{"formula": "La5Ag2Sb", "sg": "I4/mcm", "case": "point defect Cu_Ag, 1/8 substitution", "xc": "DFT (PBEsol)", "ΔE_sub [eV]": 0.25}